With DFT-HSE06, we obtain for a complex of hafnium substituting for indium and a fluorine interstitial defect (Hf$_{In}$–F$_{i}$) in bixbyite In$_2$O$_3$ (charge +1, spin 1/2, on the In site with 6 O at a mean 2.19 Å, about C1 symmetry, nucleus: In with 6 O at 2.09 to 2.23 Å, 2.13 Å from the atom with the most spin) (remark: a lower, rearranged state exists) a quadrupole coupling eQVzz/h of ¹¹⁵In of 135 MHz, a field-gradient asymmetry η of 0.57, a net spin on the atom (in its Voronoi cell) of -0.005 electrons, a net s spin on the atom (in its PAW sphere) of -0.004 electrons and a net p spin on the atom (in its PAW sphere) of -0.006 electrons.